Task: estimate the GGA-PBEsol result for a neutral vacant cobalt site (Va(Co)) (site 3 of 4) in GaCo₈Mn₄Si₃ (R3̄m, No. 166) (48-atom cell, chemical potentials of the pure elements).
Answer: formation energy E_f 0.92 eV

Task: estimate the GGA-PBEsol result for a neutral hafnium self-interstitial (Hfᵢ) in In₂PdHf₆ (P6̄2m, No. 189) (27-atom cell, chemical potentials of the pure elements).
Answer: formation energy E_f 4.16 eV

Q: What does LDA give for a neutral vacant tin site (Va(Sn)) (site 1 of 2) in Sn₄TiSe₁₀ (P3̄m1, No. 164) (45-atom cell, chemical potentials of the pure elements) (remark: doubtful: it includes the strain energy of another functional's geometry)?
A: The formation energy E_f is 4.52 eV.

Q: What does MS1 give for a neutral La interstitial in La12Y3Sc (P4/mmm) (32-atom cell, from the pure elements) (remark: doubtful: it includes the strain energy of another functional's geometry)?
A: The formation energy E_f is 1.51 eV.

Task: estimate the BEEF-vdW result for a neutral In vacancy in CeCu2In (Fm-3m) (32-atom cell, from the pure elements) (remark: doubtful: it includes the strain energy of another functional's geometry).
Answer: formation energy E_f 2.52 eV

Task: estimate the GGA-PBEsol result for a neutral lithium interstitial (Liᵢ) in CuCaO₂ (P4/mmm, No. 123) (32-atom cell, chemical potentials of the pure elements).
Answer: formation energy E_f 0.11 eV

Task: estimate the MACE-MPA-0 (machine-learned potential) result for a neutral tellurium-on-selenium antisite (Te(Se)) in ordered KSbSe₀.₅Te₁.₅ (P1, No. 1) (32-atom cell, chemical potentials of the pure elements).
Answer: formation energy E_f 0.36 eV

Task: estimate the GGA-PBEsol result for a neutral lanthanum-on-barium antisite (La(Ba)) in TaLaBa₂O₆ (R3̄, No. 148) (30-atom cell, chemical potentials of the pure elements).
Answer: formation energy E_f 0.68 eV

Task: estimate the MS-PBEl result for a neutral Ga vacancy (site 2 of 2) in InGaP2 (Cm) (32-atom cell, from the pure elements) (remark: doubtful: it includes the strain energy of another functional's geometry).
Answer: formation energy E_f 4.54 eV

Q: What does PET-OMat-S (machine-learned potential) give for a neutral vacant copper site (Va(Cu)) (site 3 of 3) in Cu₄Ni₃Co (Cmm2, No. 35) (32-atom cell, chemical potentials of the pure elements)?
A: The formation energy E_f is 1.44 eV.

Q: What does PET-OMat-S (machine-learned potential) give for a neutral vacant hydrogen site (Va(H)) in CdCaPH (P6₃mc, No. 186) (32-atom cell, chemical potentials of the pure elements)?
A: The formation energy E_f is 0.65 eV.

Q: What does r²SCAN give for a neutral hydrogen interstitial (Hᵢ) in MgCu2-type Mo₂Hf (24-site supercell, μ_Hf at the Hf-rich limit)?
A: The formation energy E_f is -0.24 eV.